crystal  symmetry  case  theory  mean electron mass [m_e]
Al5PAs4  R3m  +1% biaxial strain in the (0001) plane  vdW-DF-cx  0.33
ordered Ge0.5Si0.5O2  P21  uniaxially strained by +1.6% along [001], zero transverse strain  RPBE+D3  0.64
tin monoxide  Pmn21  -  LDA (VWN)  0.35
In2GaAlS6  P-6m2  -  LDA  0.10
KIF2  R-3m  -  PBEsol  2.14
ordered Al0.5In0.5N  P4/mmm  in the unit cell of ScInN2  PBE  0.08
Mg2YPO6  Cc  -  PBE  0.45
MoSSe  -  atomically thin sheet, uniaxial strain of -0.75% in the sheet plane, transverse to the shortest primitive vector  GFN1-xTB (tight binding)  0.57